First-principles data

wurtzite aluminium nitride (P6₃mc, hexagonal), uniaxial strain ∥ [11̄00]: +0.5% | PBE+D3(BJ) | computed band gap: 4.2 eV; vs measured: unstrained AlN (P63mc): band gap = 6.02 eV
GdPtSi₂ (Immm, orthorhombic) | PBE+U | lattice constant a: 4.305 Å | lattice constant b: 8.535 Å | lattice constant c: 16.07 Å
AlBN₂ (R3m, rhombohedral), under biaxial strain of +2% in the (0001) plane | PBE | mean electron mass: 0.43 m_e
Sn₂Al (I4/mmm, tetragonal) | optB88-vdW | computed band gap: 0.0 eV
HfNbN2 (P-3m1) | SevenNet-0 (machine-learned potential) (remark: without LO-TO splitting) | top optical phonon: 590 cm-1
BaPbBr6 (R-3m) | WC | lowest optical phonon at the zone centre (negative if imaginary): -43.18 cm⁻¹
ordered Ga₀.₅Al₀.₅P (R3m, rhombohedral), under biaxial strain of +1% in the (112̄0) plane | PBE | strain normal to the (11-20) plane: -0.526 %
ordered Ta₀.₅Nb₀.₅VN₂ (Pmm2, orthorhombic), under biaxial strain of +2% in the (001) plane | PBE | density of states within about 0.2 eV of the Fermi level: 0.109 states/eV per atom | energy relative to the unstrained cell: 17.41 meV/atom | mean in-plane stress, positive in tension: 13.74 GPa
cubic cesium tin tribromide (Pm3̄m, cubic), under biaxial strain of +1.6% in the (001) plane | PBEsol | density: 4.106 g/cm³ | mean distance to the nearest neighbour: 3.149 Å | shortest distance from Cs to its first shell of neighbours: 4.113 Å | longest distance from Cs to its first shell of neighbours: 4.154 Å | strain normal to the (001) plane: -0.429 %
ordered W₀.₅Mo₀.₅Co₃ (P6̄m2, hexagonal), uniaxial strain ∥ [112̄0]: +3% | PBE | net moment: 0.2 μB/atom
Ni₇PbO₁₂ (R3̄, rhombohedral) | PBE+U | energy of formation: -1.0 eV/atom
ordered In₀.₅Ga₀.₅S (R3m, rhombohedral) | LDA | hole mass (harmonic mean over directions): 0.251 m_e | shear modulus (Hill average): 22.65 GPa | Young's modulus (Hill average): 56.50 GPa | elastic constant C11: 97.19 GPa | elastic constant C12: 30.27 GPa
CoAgAl₂ (P4/mmm, tetragonal), same cell size and shape as CoCuAl₂ | PBEsol (remark: without LO-TO splitting) | top optical phonon: 441 cm-1
ordered W₀.₇₅Mo₀.₂₅O₃ (P4, tetragonal), under biaxial strain of -1% in the (001) plane | PBEsol | energy relative to the unstrained cell: 1.594 meV/atom | mean in-plane stress, positive in tension: -1.583 GPa
TiSi₃C₄ (P3m1, trigonal), uniaxial strain ∥ [112̄0]: -3% | LDA | lattice constant a: 3.112 Å | lattice constant c: 10.31 Å | density: 3.527 g/cm³ | mean distance to the nearest neighbour: 1.876 Å | shortest distance from C to its first shell of neighbours: 1.855 Å | longest distance from C to its first shell of neighbours: 2.059 Å
Zn2SSe (R3m) | PBEsol | energy relative to the P3m1 structure: -3.23 meV/atom